Relaxed structures from a DFT study of an O vacancy near the interface of HfO2/SiO2 on Si(110)

They can include metastable forms and reference structures, such as a clean host or a free molecule. Learned potentials proposed many of the starting structures, and made any amorphous part.

A reaction's end (H6Hf34O129Si122), relaxed in r2SCAN:
291
Lattice="10.8885 0 0 0 11.549 0 -0.6497 0.8591 35.8661" pbc="T T T"
Si 2.4 5.861 0.165
Si 8.038 6.057 0.176
Si 6.702 8.009 0.234
Si 2.562 9.876 0.243
Si 6.787 4.001 0.29
Si 1.2 7.925 0.302
Si 7.906 10.064 0.305
Si 2.583 2.154 0.446
Si 1.236 0.238 0.526
Si 6.501 0.409 0.486
Si 8.114 2.075 0.467
Si 1.101 3.956 0.523
Si 3.938 5.978 2.062
Si 5.381 4.093 2.234
Si 9.341 6.003 2.204
Si 5.309 7.93 2.166
Si 3.897 9.826 2.216
Si 9.331 9.873 2.24
Si 3.945 2.207 2.345
Si 10.73 7.936 2.256
Si 5.194 0.231 2.374
Si 10.772 0.189 2.421
Si 9.435 2.114 2.384
Si 10.689 4.074 2.425
Si 2.599 6.002 4.095
Si 6.625 7.909 4.142
Si 6.646 0.203 4.223
Si 7.994 2.134 4.236
Si 2.554 2.179 4.242
Si 6.671 4.089 4.2
Si 8.02 6.014 4.162
Si 1.195 7.909 4.187
Si 2.574 9.814 4.187
Si 8.001 9.825 4.189
Si 1.253 0.207 4.28
Si 1.21 4.106 4.283
Si 5.287 0.214 6.134
Si 10.732 0.209 6.144
Si 3.941 2.153 6.138
Si 5.297 4.078 6.115
Si 3.921 5.993 6.079
Si 9.366 6.004 6.108
Si 5.289 7.905 6.083
Si 10.751 7.908 6.134
Si 3.941 9.827 6.118
Si 9.367 9.826 6.127
Si 9.375 2.144 6.162
Si 10.731 4.083 6.203
Si 1.233 0.205 8.022
Si 6.646 4.065 8.049
Si 8 5.998 8.024
Si 6.617 7.902 8.02
Si 6.639 0.216 8.057
Si 2.582 2.143 8.061
Si 8.01 2.142 8.096
Si 1.216 4.063 8.129
Si 2.589 5.976 8.058
Si 1.235 7.914 8.055
Si 2.593 9.834 8.063
Si 7.985 9.821 8.053
Si 9.42 6.007 9.899
Si 10.706 11.737 9.867
Si 3.901 2.147 10.015
Si 9.411 2.132 10.013
Si 5.32 4.037 10
Si 3.925 5.941 10.027
Si -0.128 7.929 9.969
Si 5.258 7.895 9.951
Si 3.919 9.836 10.035
Si 9.357 9.825 9.973
Si 5.28 11.762 9.979
Si -0.155 4.082 10.064
Si 2.372 2.176 11.844
Si 6.862 4.026 11.81
Si 8.098 6.002 11.799
Si 6.708 7.883 11.787
Si 1.129 11.737 11.757
Si 1.252 7.879 11.884
Si 8.045 9.826 11.947
Si 6.68 11.776 11.861
Si 8.122 2.062 11.991
Si 2.552 5.948 11.986
Si 2.537 9.854 11.984
Si 1.033 4.077 12.126
Si 5.374 4.103 13.534
Si 5.165 0.45 13.617
Si 3.832 2.345 13.595
Si 5.39 8.006 13.693
Si -0.118 11.708 13.715
Si 4.07 6.01 13.805
Si 9.291 5.996 13.809
Si -0.059 7.779 13.802
Si 4.117 9.934 13.77
Si 9.502 9.684 13.855
Si 9.232 1.891 14.135
Si 10.45 3.988 14.161
O 1.249 11.841 14.688
H 5.883 0.745 14.861
H 8.293 6.218 14.894
O 6.368 8.309 14.981
O 3.276 2.782 15.124
O 5.626 3.951 15.207
O 0.855 7.782 15.207
O 3.499 5.477 15.295
O 8.762 9.331 15.297
O 8.258 1.465 15.429
O 3.886 9.73 15.402
O 0.266 4.225 15.666
Si 4.096 4.03 15.845
Si 7.281 9.222 15.947
O 6.839 10.781 16.102
Si 1.25 11.517 16.261
O 0.436 10.125 16.401
Si 7.613 0.565 16.643
Si 0.945 8.6 16.592
Si 3.46 9.918 16.929
O 0.473 1.122 17.02
O 2.69 11.347 16.966
Si -0.129 4.488 17.202
O 2.444 8.671 17.205
O 4.034 3.915 17.435
O 9.407 5.379 17.354
O 7.203 8.504 17.379
O 6.529 1.391 17.548
O -0.02 7.995 17.712
O 8.769 11.608 17.668
O 10.403 3.152 18.035
O 1.06 5.232 18.017
O 4.546 9.937 18.133
Si 0.454 1.907 18.408
O 7.054 5.864 18.648
Si 8.646 5.74 18.713
O 1.919 2.286 19.009
Si 6.505 1.771 19.134
O 8.987 7.315 19.171
Hf 6.857 7.918 19.2
Hf 3.642 3.701 19.349
Si 10.488 7.982 19.262
O 7.319 3.125 19.372
Hf 9.1 11.106 19.531
Si 1.242 5.515 19.626
O -0.138 1.002 19.655
O 4.782 7.899 19.672
Si 4.238 9.478 19.683
O 4.992 2.046 19.758
O 2.829 5.56 19.859
O 7.235 0.575 20.005
O 0.576 6.951 20.027
O 10.378 9.426 19.989
O 7.705 9.584 19.964
O 9.002 4.963 20.09
O 2.731 9.793 20.123
O 0.572 4.32 20.484
O 5.02 4.764 20.494
Hf 6.996 4.531 20.731
O 5.218 10.101 20.81
O 6.705 6.705 21.025
Hf 1.592 1.466 21.077
O 2.973 2.96 21.14
Hf 4.488 6.624 21.423
O 9.027 11.269 21.568
Hf 6.902 10.752 21.681
O 3.157 12.032 21.799
Hf 10.083 4.597 21.93
Hf 4.565 2.117 21.99
O 3.095 7.951 22.011
O 0.716 11.204 21.996
O 6.371 3.055 22.082
O 9.524 7.448 22.1
Hf 2.471 9.985 22.13
Hf 9.987 9.422 22.261
O 8.072 5.002 22.513
O 5.623 12.026 22.639
O 9.405 2.829 22.718
O 7.817 9.221 22.723
O 0.988 2.173 22.833
O 3.397 5.549 22.791
Hf 7.731 7.091 22.831
O 0.944 8.755 22.922
O 0.498 5.519 22.978
O 5.607 7.382 23.114
Hf 10.148 0.861 23.256
Hf 1.777 6.947 23.434
O 3.738 2.877 23.744
Hf 7.545 2.843 23.776
O 3.724 9.998 23.771
O 8.193 0.887 23.872
O 9.88 10.493 23.936
O 5.96 4.621 24.484
Hf 3.997 4.842 24.555
Hf 4.861 8.483 24.629
O 6.213 10.145 24.584
Hf 4.862 11.671 24.561
O 8.336 6.553 24.73
O 6.032 1.817 24.845
Hf 1.861 2.328 24.759
O 3.339 7.085 24.821
O 0.143 1.198 25.051
O 3.031 0.776 25.26
O 2.086 4.298 25.306
O 0.72 6.797 25.309
Hf 8.221 10.534 25.308
O 7.937 3.435 25.668
O 9.477 9.057 25.908
Hf 7.134 5.368 26.039
O 5.9 7.068 25.999
Hf 9.792 7.218 26.053
O 8.894 11.965 26.454
O 4.513 9.232 26.59
O 5.104 11.793 26.614
O 3.919 5.422 26.679
Hf 6.41 2.256 26.782
O 1.565 2.073 26.91
Hf 1.745 5.726 26.851
O 7.282 9.998 27.011
Hf -0.153 12.043 27.089
O 4.394 2.553 27.262
O 8.617 6.026 27.307
Hf 3.185 0.817 27.431
O 1.658 10.827 27.409
O 6.279 4.178 27.481
Hf 4.514 7.363 27.476
O 0.143 4.663 27.577
O 2.504 7.557 27.628
O -0.016 7.322 27.862
Hf 5.684 10.302 27.939
H 8.142 8.611 28.158
Hf 1.128 9.012 28.288
O 6.79 1.228 28.436
Hf 4.399 4.224 28.436
O -0.443 1.73 28.523
O 2.451 4.586 28.512
H 8.115 8.031 28.625
O 10.302 10.234 28.581
Hf 1.009 3.06 28.707
O 5.367 8.56 28.935
Hf 9.783 5.714 28.991
O 5.01 6.086 29.034
O 4.201 11.45 29.04
O 2.598 1.868 29.293
O 8.261 4.741 29.848
O 8.042 11.123 29.869
Si 7.31 1.022 29.96
Si 9.483 10.366 30.018
O 1.761 8.938 30.093
O 0.164 4.369 30.157
O 4.71 3.324 30.307
O 9.779 7.111 30.401
O 8.294 2.194 30.456
Hf 4.081 1.171 30.601
Hf 5.482 7.292 30.625
O 6.008 0.905 30.905
O -0.433 11.339 30.908
O 7.307 7.893 30.981
Si 8.886 8.304 31.048
Si 8.169 3.696 31.07
O 4.035 8.365 31.37
Si 2.441 8.449 31.496
O 0.443 2.254 31.572
Si 0.055 3.837 31.706
Si 5.239 4.057 31.709
O 5.018 5.632 31.698
O 6.811 3.774 31.928
O 1.838 6.992 31.883
Si -0.195 0.831 32.102
O 9.393 3.968 32.124
O 3.298 11.772 32.126
O 9.17 8.547 32.639
O 1.086 4.62 32.673
O 2.042 9.475 32.674
O 4.389 3.15 32.785
O 9.297 1.103 32.878
Si 1.273 6.175 33.149
Si 2.303 11.001 33.14
O 0.879 11.761 33.125
O -0.207 6.646 33.569
Si 9.614 7.779 33.972
Si 4.343 3.092 34.416
O 2.245 6.401 34.449
Si 8.973 1.164 34.457
O 8.38 7.039 34.726
O 2.784 10.934 34.699
O 8.15 2.505 34.87
O 2.801 3.099 34.9
O 5.112 4.441 34.913
H 5.138 8.85 34.917
O 8.191 11.344 34.865
O 5.029 1.723 34.967
O -0.576 8.861 34.954
O -0.5 1.281 35.192
H -0.495 4.665 35.245

A reaction's end (H6Hf34O129Si122), relaxed in r2SCAN:
291
Lattice="10.8885 0 0 0 11.549 0 -0.6497 0.8591 35.8661" pbc="T T T"
Si 2.391 5.864 0.161
Si 8.035 6.05 0.17
Si 6.695 7.999 0.238
Si 2.558 9.874 0.234
Si 6.782 3.997 0.286
Si 1.186 7.926 0.283
Si 7.898 10.058 0.303
Si 2.583 2.154 0.443
Si 1.237 0.238 0.527
Si 6.496 0.404 0.481
Si 8.107 2.07 0.468
Si 1.098 3.955 0.518
Si 3.931 5.977 2.059
Si 5.375 4.092 2.23
Si 9.336 5.998 2.197
Si 5.305 7.925 2.169
Si 10.722 7.933 2.243
Si 3.89 9.82 2.21
Si 9.321 9.868 2.239
Si 3.941 2.204 2.342
Si 5.187 0.226 2.368
Si 10.765 0.183 2.417
Si 9.43 2.111 2.382
Si 10.685 4.07 2.42
Si 2.591 5.999 4.091
Si 6.619 7.904 4.143
Si 6.638 0.2 4.219
Si 7.987 2.131 4.232
Si 2.548 2.175 4.237
Si 6.665 4.087 4.196
Si 8.015 6.01 4.157
Si 1.187 7.906 4.177
Si 2.567 9.81 4.181
Si 7.994 9.822 4.188
Si 1.246 0.203 4.276
Si 1.204 4.103 4.279
Si 5.279 0.21 6.13
Si 10.725 0.206 6.14
Si 3.933 2.149 6.134
Si 5.29 4.075 6.11
Si 3.913 5.99 6.076
Si 9.36 6 6.103
Si 5.282 7.901 6.082
Si 10.743 7.905 6.126
Si 3.933 9.823 6.113
Si 9.361 9.823 6.124
Si 9.367 2.141 6.158
Si 10.724 4.08 6.198
Si 1.226 0.202 8.018
Si 6.638 4.062 8.045
Si 7.992 5.994 8.019
Si 1.227 7.911 8.048
Si 6.61 7.898 8.018
Si 7.977 9.818 8.05
Si 6.631 0.213 8.053
Si 2.575 2.14 8.058
Si 8.002 2.139 8.091
Si 1.208 4.059 8.125
Si 2.58 5.973 8.054
Si 2.585 9.83 8.057
Si 9.412 6.003 9.894
Si 5.25 7.892 9.947
Si 10.698 11.735 9.863
Si 3.893 2.144 10.012
Si 9.402 2.129 10.008
Si 5.312 4.035 9.996
Si 3.916 5.938 10.024
Si -0.137 7.924 9.961
Si 3.911 9.833 10.029
Si 9.35 9.822 9.969
Si 5.271 11.759 9.975
Si -0.162 4.078 10.06
Si 2.366 2.174 11.843
Si 6.852 4.023 11.808
Si 8.09 5.998 11.795
Si 6.701 7.879 11.78
Si 1.12 11.736 11.752
Si 1.243 7.874 11.876
Si 8.035 9.824 11.941
Si 6.669 11.773 11.858
Si 8.112 2.06 11.985
Si 2.545 5.945 11.985
Si 2.524 9.85 11.975
Si 1.026 4.074 12.123
Si 5.367 4.098 13.535
Si 5.153 0.442 13.615
Si 3.824 2.341 13.598
Si 5.382 8.003 13.683
Si -0.127 11.71 13.71
Si 4.063 6.006 13.806
Si 9.282 5.996 13.805
Si -0.07 7.78 13.792
Si 9.494 9.686 13.848
Si 4.103 9.925 13.759
Si 9.222 1.892 14.127
Si 10.441 3.988 14.16
O 1.24 11.847 14.683
H 5.869 0.722 14.862
H 8.285 6.218 14.891
O 6.361 8.319 14.966
O 3.271 2.779 15.127
O 5.62 3.948 15.207
O 0.843 7.789 15.197
O 3.494 5.474 15.297
O 8.756 9.333 15.291
O 8.245 1.467 15.419
O 3.868 9.711 15.389
O 0.257 4.223 15.665
Si 4.091 4.027 15.849
Si 7.275 9.221 15.94
O 6.836 10.78 16.111
Si 1.247 11.521 16.256
O 0.427 10.133 16.396
Si 7.608 0.57 16.64
Si 0.928 8.605 16.583
Si 3.448 9.907 16.916
O 0.484 1.13 17.023
O 2.69 11.344 16.952
Si -0.13 4.488 17.203
O 2.425 8.668 17.202
O 4.03 3.911 17.439
O 9.405 5.376 17.359
O 7.194 8.487 17.363
O 6.522 1.398 17.541
O -0.043 8 17.698
O 8.773 11.627 17.66
O 10.407 3.153 18.041
O 1.062 5.236 18.011
O 4.534 9.921 18.12
Si 0.461 1.91 18.414
O 7.048 5.865 18.642
Si 8.639 5.739 18.715
O 1.924 2.291 19.019
Si 6.5 1.778 19.127
O 8.979 7.314 19.173
Hf 6.85 7.917 19.188
Si 10.479 7.985 19.251
O 7.31 3.135 19.364
Hf 3.64 3.696 19.356
Hf 9.103 11.117 19.521
Si 1.243 5.522 19.619
O -0.129 1.002 19.658
O 4.775 7.894 19.671
Si 4.224 9.471 19.672
O 4.991 2.044 19.762
O 2.829 5.561 19.86
O 7.699 9.597 19.918
O 7.237 0.584 19.992
O 0.577 6.96 20.011
O 10.371 9.429 19.981
O 8.993 4.967 20.096
O 2.721 9.788 20.124
O 0.57 4.331 20.48
O 5.018 4.759 20.503
Hf 6.992 4.528 20.738
O 5.208 10.107 20.786
O 6.703 6.698 21.018
Hf 1.593 1.463 21.091
O 2.977 2.955 21.153
Hf 4.486 6.62 21.424
Hf 6.897 10.745 21.644
O 9.02 11.276 21.56
O 3.162 12.027 21.797
Hf 10.087 4.615 21.929
Hf 4.57 2.109 22.002
O 3.094 7.953 22.014
O 0.714 11.194 22.005
O 6.375 3.052 22.086
O 9.538 7.435 22.101
Hf 2.48 9.985 22.135
Hf 9.986 9.417 22.243
O 8.072 5 22.534
O 7.794 9.196 22.643
O 5.644 12.014 22.643
O 9.427 2.835 22.703
O 3.398 5.552 22.8
Hf 7.73 7.098 22.818
O 1 2.153 22.858
O 0.944 8.761 22.93
O 0.515 5.519 22.976
O 5.606 7.383 23.106
Hf 10.141 0.856 23.27
Hf 1.779 6.954 23.439
O 3.739 2.876 23.752
Hf 7.567 2.873 23.775
O 3.764 10.01 23.762
O 8.224 0.936 23.926
O 9.815 10.467 23.918
O 5.958 4.654 24.49
Hf 3.991 4.836 24.562
Hf 4.872 8.483 24.621
O 6.268 10.132 24.619
Hf 4.927 11.666 24.58
O 8.336 6.648 24.748
O 6.039 1.852 24.832
Hf 1.88 2.299 24.777
O 3.34 7.105 24.822
O 0.167 1.139 25.062
O 3.09 0.765 25.284
O 2.074 4.276 25.316
O 0.705 6.784 25.31
Hf 8.263 10.51 25.395
O 7.952 3.486 25.667
Hf 7.138 5.412 26.038
O 5.882 7.074 25.995
O 9.67 9.152 26
Hf 9.807 7.281 26.072
O 8.887 11.965 26.508
O 4.526 9.245 26.588
O 5.203 11.799 26.633
O 3.894 5.423 26.675
Hf 6.429 2.295 26.773
O 1.58 2.042 26.921
Hf 1.714 5.714 26.857
O 7.354 9.834 27.07
Hf -0.127 12.012 27.105
O 4.407 2.554 27.254
O 8.583 6.139 27.343
Hf 3.229 0.804 27.44
O 1.689 10.817 27.431
O 6.266 4.223 27.462
Hf 4.49 7.359 27.465
O 0.117 4.629 27.579
O 2.493 7.56 27.61
O 0.017 7.278 27.864
Hf 5.732 10.255 27.93
Hf 1.131 9.005 28.287
O 6.853 1.353 28.449
Hf 4.389 4.222 28.43
O -0.419 1.695 28.541
O 2.439 4.576 28.51
O 10.314 10.232 28.589
Hf 1.013 3.042 28.718
O 5.331 8.55 28.935
Hf 9.77 5.706 28.982
O 4.974 6.086 29.031
O 4.265 11.45 29.039
O 2.624 1.855 29.292
O 8.032 11.141 29.834
O 8.259 4.731 29.854
Si 7.34 1.061 29.961
Si 9.468 10.374 30.004
O 1.777 8.933 30.087
O 0.166 4.363 30.158
O 4.717 3.33 30.302
O 9.786 7.13 30.36
O 8.35 2.192 30.503
Hf 4.107 1.169 30.601
Hf 5.471 7.282 30.615
O 6.039 0.942 30.906
O 7.308 7.886 30.897
O -0.455 11.335 30.914
Si 8.876 8.303 31.013
Si 8.184 3.699 31.09
O 4.041 8.359 31.385
Si 2.445 8.447 31.495
O 0.437 2.253 31.572
Si 0.062 3.839 31.709
Si 5.247 4.052 31.707
O 5.03 5.628 31.7
O 6.818 3.767 31.936
O 1.838 6.992 31.878
Si -0.202 0.831 32.102
O 9.405 3.994 32.142
O 3.307 11.769 32.118
O 9.142 8.523 32.612
O 1.1 4.617 32.672
O 2.042 9.476 32.668
H 6.358 10.526 32.703
O 4.392 3.144 32.778
O 9.294 1.099 32.886
H 5.867 10 32.885
Si 1.273 6.175 33.145
Si 2.307 11.003 33.132
O 0.882 11.761 33.115
O -0.214 6.64 33.551
Si 9.603 7.771 33.95
Si 4.341 3.087 34.41
O 2.239 6.407 34.446
Si 8.976 1.164 34.465
O 8.373 7.036 34.716
O 2.783 10.935 34.693
O 8.147 2.502 34.873
O 2.8 3.094 34.895
O 5.109 4.437 34.907
H 5.11 8.825 34.94
O -0.581 8.857 34.926
O 8.203 11.341 34.877
O 5.027 1.718 34.96
O -0.493 1.291 35.189
H -0.497 4.663 35.239

A reaction's end (H6Hf34O129Si122), relaxed in r2SCAN:
291
Lattice="10.8885 0 0 0 11.549 0 -0.6497 0.8591 35.8661" pbc="T T T"
Si 2.328 5.956 0.139
Si 7.967 6.049 0.214
Si 6.653 8.016 0.228
Si 2.53 9.89 0.247
Si 6.731 3.986 0.27
Si 1.087 7.993 0.28
Si 7.873 10.065 0.266
Si 8.083 2.073 0.434
Si 2.537 2.183 0.406
Si 1.209 0.256 0.525
Si 6.476 0.399 0.495
Si 1.073 4.006 0.469
Si 3.882 6.014 2.041
Si 5.319 4.109 2.208
Si 9.289 6.011 2.22
Si 5.269 7.951 2.164
Si 3.855 9.841 2.222
Si 9.29 9.9 2.217
Si 3.891 2.219 2.319
Si 10.664 7.957 2.253
Si 5.154 0.248 2.374
Si 10.749 0.204 2.423
Si 9.412 2.13 2.351
Si 10.665 4.095 2.389
Si 2.558 6.021 4.082
Si 6.59 7.927 4.136
Si 6.607 0.227 4.219
Si 2.517 2.195 4.229
Si 7.961 2.156 4.207
Si 6.622 4.105 4.176
Si 7.976 6.025 4.171
Si 1.152 7.925 4.173
Si 2.533 9.829 4.189
Si 7.961 9.849 4.17
Si 1.216 0.223 4.287
Si 1.172 4.122 4.262
Si 5.251 0.233 6.131
Si 10.693 0.227 6.143
Si 3.904 2.169 6.128
Si 9.336 2.164 6.143
Si 5.261 4.093 6.101
Si 3.885 6.01 6.067
Si 9.329 6.017 6.109
Si 5.255 7.921 6.077
Si 10.711 7.924 6.123
Si 3.907 9.843 6.115
Si 9.329 9.843 6.111
Si 10.697 4.099 6.187
Si 1.199 0.221 8.017
Si 6.612 4.08 8.037
Si 2.556 5.991 8.049
Si 7.967 6.011 8.025
Si 1.201 7.929 8.043
Si 6.585 7.916 8.014
Si 7.952 9.836 8.043
Si 6.606 0.232 8.052
Si 2.549 2.159 8.054
Si 7.977 2.159 8.082
Si 1.183 4.078 8.117
Si 2.56 9.849 8.058
Si 9.39 6.019 9.898
Si 5.229 7.908 9.946
Si 10.676 11.751 9.863
Si 9.38 2.146 10.002
Si 3.871 2.161 10.008
Si 5.29 4.051 9.991
Si 3.894 5.955 10.02
Si -0.158 7.941 9.96
Si 3.89 9.85 10.028
Si 9.327 9.839 9.963
Si 5.25 11.777 9.975
Si -0.183 4.095 10.057
Si 1.103 11.751 11.75
Si 2.349 2.188 11.844
Si 6.834 4.039 11.803
Si 8.073 6.014 11.801
Si 6.682 7.894 11.781
Si 1.226 7.89 11.873
Si 8.016 9.84 11.938
Si 6.651 11.79 11.857
Si 8.095 2.076 11.982
Si 2.527 5.96 11.983
Si 2.508 9.865 11.976
Si 1.008 4.089 12.121
Si 5.349 4.112 13.53
Si 5.139 0.455 13.618
Si 3.809 2.354 13.599
Si 5.367 8.016 13.688
Si -0.138 11.722 13.71
Si 4.047 6.019 13.807
Si 9.27 6.011 13.811
Si -0.083 7.796 13.791
Si 9.478 9.699 13.844
Si 4.088 9.939 13.762
Si 9.215 1.906 14.123
Si 10.432 4.003 14.162
O 1.23 11.854 14.681
H 5.858 0.731 14.865
H 8.275 6.233 14.9
O 6.347 8.331 14.971
O 3.26 2.792 15.13
O 5.61 3.961 15.202
O 0.835 7.813 15.193
O 3.483 5.485 15.3
O 8.745 9.341 15.289
O 8.241 1.474 15.415
O 3.859 9.726 15.394
O 0.252 4.234 15.667
Si 4.084 4.039 15.85
Si 7.266 9.229 15.944
O 6.832 10.789 16.117
Si 1.241 11.537 16.256
O 0.418 10.152 16.406
Si 7.614 0.576 16.639
Si 0.92 8.623 16.583
Si 3.441 9.921 16.922
O 0.488 1.155 17.018
O 2.683 11.357 16.955
Si -0.123 4.502 17.207
O 2.416 8.683 17.205
O 4.034 3.921 17.441
O 9.412 5.39 17.365
O 7.191 8.494 17.366
O 6.536 1.41 17.543
O -0.049 8.011 17.696
O 8.784 11.632 17.653
O 1.072 5.251 18.011
O 10.42 3.171 18.055
O 4.526 9.934 18.125
Si 0.475 1.926 18.415
Si 8.653 5.75 18.724
O 7.061 5.877 18.657
O 1.939 2.303 19.019
Si 6.525 1.792 19.127
O 8.992 7.326 19.185
Hf 6.865 7.93 19.198
Si 10.492 7.999 19.254
O 7.326 3.153 19.362
Hf 3.657 3.71 19.361
Hf 9.125 11.123 19.513
Si 1.262 5.54 19.619
O -0.107 1.006 19.655
O 4.79 7.911 19.684
Si 4.239 9.488 19.682
O 5.013 2.05 19.761
O 2.849 5.573 19.855
O 7.72 9.613 19.913
O 7.267 0.603 19.995
O 0.6 6.981 20.009
O 10.39 9.439 19.985
O 9.012 4.978 20.103
O 2.74 9.794 20.153
O 0.591 4.361 20.494
O 5.036 4.77 20.51
Hf 7.012 4.54 20.745
O 5.237 10.131 20.78
O 6.714 6.715 21.033
Hf 1.623 1.452 21.083
O 3.003 2.947 21.149
Hf 4.51 6.631 21.431
Hf 6.928 10.761 21.645
O 9.05 11.282 21.553
O 3.188 12.019 21.812
Hf 10.109 4.641 21.942
Hf 4.601 2.094 21.986
O 3.112 7.955 22.041
O 0.735 11.19 22.013
O 6.401 3.049 22.083
O 9.559 7.444 22.115
Hf 2.501 9.983 22.166
Hf 10.009 9.428 22.261
O 8.091 5.016 22.534
O 7.808 9.206 22.639
O 9.449 2.861 22.715
O 5.669 12.011 22.666
O 1.025 2.161 22.833
O 3.428 5.555 22.801
Hf 7.752 7.107 22.837
O 0.532 5.535 23.011
O 0.964 8.764 22.964
O 5.623 7.374 23.138
Hf 10.15 0.869 23.248
Hf 1.808 6.956 23.468
O 3.798 2.875 23.737
Hf 7.584 2.881 23.782
O 3.785 9.993 23.802
O 8.228 0.94 23.878
O 9.819 10.492 23.925
O 6.031 4.628 24.472
Hf 4.061 4.82 24.538
Hf 4.947 11.666 24.602
Hf 4.899 8.467 24.662
O 6.284 10.109 24.656
Hf 1.907 2.309 24.752
O 8.364 6.652 24.76
O 6.099 1.821 24.898
O 3.363 7.073 24.856
O 0.183 1.182 25.034
O 3.115 0.796 25.261
O 2.123 4.287 25.266
O 0.733 6.821 25.368
Hf 8.258 10.543 25.424
O 8.025 3.468 25.672
Hf 7.19 5.376 26.048
O 5.917 7.038 26.025
O 9.643 9.183 25.995
Hf 9.821 7.313 26.103
O 8.867 12.064 26.481
O 4.542 9.167 26.647
O 5.182 11.716 26.648
O 3.973 5.357 26.662
Hf 6.563 2.223 26.822
Hf 1.799 5.672 26.809
O 1.606 2.092 26.916
O 7.366 9.908 27.132
Hf -0.12 12.12 27.07
O 4.508 2.48 27.264
O 8.607 6.147 27.332
O 1.739 10.852 27.304
Hf 3.238 0.801 27.434
O 6.342 4.156 27.474
Hf 4.535 7.288 27.506
O 0.178 4.734 27.587
O 2.511 7.502 27.636
O -0.091 7.477 27.96
Hf 5.706 10.2 27.98
Hf 1.192 9.059 28.202
Hf 4.443 4.135 28.413
O 6.899 1.209 28.505
O -0.451 1.835 28.482
O 2.502 4.541 28.482
O -0.428 10.481 28.513
Hf 1.041 3.097 28.751
Hf 9.763 5.798 29.002
O 5.373 8.459 29.023
O 4.234 11.395 29.037
O 4.979 5.993 29.052
O 2.623 1.838 29.294
O 8.262 4.722 29.732
Si 7.4 1.034 30.039
O 1.815 9.076 30.008
Si 9.873 10.712 30.02
O 8.363 11.279 30.04
O 0.186 4.499 30.153
O 4.75 3.216 30.284
H 7.835 9.065 30.408
O 9.463 7.112 30.454
Hf 4.144 1.109 30.599
O 8.231 2.29 30.593
Hf 5.211 7.139 30.726
H 10.019 9.432 30.685
O -0.048 11.712 30.847
O 6.068 0.776 30.916
Si 8.11 3.833 31.06
Si 8.322 7.956 31.227
O 6.982 7.081 31.49
O 3.947 8.44 31.472
Si 2.354 8.599 31.472
O 0.502 2.501 31.685
Si 0.021 4.047 31.721
Si 5.123 4.021 31.692
O 4.533 5.498 31.679
O 1.692 7.161 31.819
O 6.726 4.029 31.872
O 9.343 4.159 32.097
Si -0.051 1.055 32.176
O 3.37 11.757 32.153
O 1.87 9.628 32.615
O 1.036 4.817 32.703
O 8.834 8.526 32.676
O 4.409 3.017 32.772
O 9.375 1.137 32.87
Si 1.205 6.373 33.133
Si 2.321 11.08 33.172
O 1 12.01 33.238
O -0.28 6.817 33.55
Si 9.473 7.859 33.992
Si 8.931 1.165 34.427
Si 4.313 3.049 34.402
O 2.194 6.606 34.414
O 2.796 10.887 34.721
O 8.099 2.511 34.819
O 8.358 7.018 34.81
O 8.106 11.356 34.786
O 2.766 3.098 34.863
O 5.082 4.41 34.873
H 5.089 8.848 34.913
O 10.181 8.978 34.937
O 4.974 1.688 34.991
H -0.536 4.714 35.202
O -0.599 1.246 35.257
